AMSET without the carriers' screening of phonons (r²SCAN's bands fitted to HSE06's, with spin-orbit coupling) predicts that Ba4PdP2 (barium palladium phosphide) (space group #122) (temperature: 600, bands: hse06, carriers: electrons, doping: 19) has an n-type Seebeck coefficient S (10¹⁹ cm⁻³, 600 K, AMSET) of -387 μV K⁻¹, an AMSET-calculated power factor (PF) at 600 K, maximised over electron concentration of 11.0 μW/(cm K²), a (S²σ)_max along the best-performing axis (n-type, T = 600 K, AMSET) of 28.6 μW/(cm K²), an AMSET n-type PF_best/PF_worst at 600 K and the optimal doping for the best axis of 12.9 and a peak dimensionless figure of merit for electron carriers at 600 K with an assumed phonon thermal conductivity κph of 0.49. DFT-HSE06 gives MgZn4S5 (magnesium zinc sulfide) (space group #156) a computed minimum direct band gap of 3.45 eV. DFT-r2SCAN gives Tl2Ti2O7 (thallium titanium oxide) (space group #14) a bulk elastic modulus of 151 GPa. r²SCAN+U predicts that LiFeF4 (lithium iron fluoride) (space group #14) has a computed energy gap of 3.56 eV.